Computed values

[PBEsol] tetragonal Ga₅CoEr (P4/mmm) (remark: doubtful): density of states within about 0.4 eV of the Fermi energy = 1.071 states/eV per atom
[HSE06] cubic Nb₂F₅ (Im3̄m), neutral native Nb interstitial (Nbᵢ), 42-atom cell (remark: doubtful: the average over energy may be far from the value at the Fermi level itself, and can even change the other way): density of states within about 0.4 eV of the Fermi energy = 0.086 states/eV per atom
[HSE06] tetragonal Zn₃CrZr₄ (P4/mmm) (remark: doubtful: it includes the strain energy of another functional's geometry): E_form = 0.0 eV/atom
[MACE-MPA-0 (machine-learned potential)] cubic Al₂FeMn (Fm3̄m): bulk modulus K = 105 GPa
[PBEsol] Fe3Co4Ge2 (P-3m1): single-crystal elastic constant C13 = 120.9 GPa, single-crystal elastic constant C33 = 394.3 GPa, single-crystal elastic constant C44 = 76.73 GPa, maximum local spin moment = 2.783 μ_B, Poisson's ratio ν_H in the Hill approximation = 0.323, longitudinal sound speed in the polycrystalline material = 6.048 km/s
[r²SCAN] tetragonal Au₄ZrSc₅ (P4/mmm): density of states within about 0.4 eV of the Fermi energy = 0.850 states/eV per atom
[PBE0-1/3] monoclinic In₂MgS₂Te₂ (C2): bulk modulus K = 29 GPa
[r²SCAN] orthorhombic BiAuCs₂ (Cmcm): cell parameter a = 11.91 Å, length of lattice vector b = 8.031 Å, lattice constant c = 7.460 Å
[r²SCAN] LaYInGa (F-43m), (110) surface, 7.9 Å film: E_vac − E_F = 3.5 eV
[GW (G0W0@r²SCAN)] Y2Ge3N4O3 (P-421m), (100) surface, 3.9 Å film: theoretical energy gap = 4.1 eV
[WC] cubic Ir₆ZrHfB (F4̄3m): theoretical energy gap = 0.0 eV
[r²SCAN] trigonal CoFe₄ (P3̄m1): volume = 10 A^3/atom
[r²SCAN] rhombohedral CoMgO₃ (R3̄), N incorporated on the O sublattice (NO), 1 in 24: total spin moment m_s of the cell = 7 μ_B, maximum local spin moment = 0.919 μ_B
[HISS] triclinic SnCsS₃ (110) surface (P1̄), 14.4 Å film: theoretical energy gap = 3.5 eV [lab value: bulk SnCsS3 (triclinic, P-1): band gap 2.44 eV]
[HSE06] Ge3Se2Te (P21/m), (010) surface, 6.1 Å film: conduction band minimum below the vacuum level = 4.2 eV
[r²SCAN] tetragonal Sn₄Au₃Sr₂Ge (P4̄m2), neutral native Au interstitial (Auᵢ), 30-atom cell: density of states within about 0.4 eV of the Fermi energy = 0.322 states/eV per atom
[HSE06] tetragonal Ga₂S₂Te (I4₁md), Sb incorporated on the S sublattice (SbS), 1 in 12 (remark: doubtful: a missing or small moment may come from starting with too little spin, or none): theoretical largest energy gap near the Fermi level = 1.982 eV, total spin moment m_s of the cell = 0.000 μ_B, maximum local spin moment = 0.000 μ_B
[r²SCAN+rVV10] tetragonal Pt₄MgCa₂Si₃ (P4̄m2), Pb incorporated on the Si sublattice (PbSi) (4-fold site), 1 in 12: density of states within about 0.4 eV of the Fermi energy = 0.465 states/eV per atom
[r²SCAN] orthorhombic NbAgCs₂Se₄ (Fddd): theoretical largest energy gap near the Fermi level = 2.122 eV, theoretical energy gap between occupied and unoccupied states = 2.122 eV
[mBEEF] RbKCl2F12 (R-3): theoretical energy gap = 3.5 eV
[r²SCAN] tetragonal Ni₈Pt (I4/mmm): volume = 11 A^3/atom
[HISS] tetragonal Ag₃AuSc₂ (P4mm), W incorporated on the Sc sublattice (WSc) (next to 9 Ag and 1 Au), 1 in 8: density of states within about 0.4 eV of the Fermi energy = 0.261 states/eV per atom
[r²SCAN] trigonal SnGeSi₁₀ (P3m1), Mg incorporated on the Sn sublattice (MgSn), 1 in 4 (remark: doubtful): energy of substitution = 0.9 eV
[PBEsol] orthorhombic WHfSi (Pnma), Zn incorporated on the Si sublattice (ZnSi), 1 in 8: energy of substitution = 1.5 eV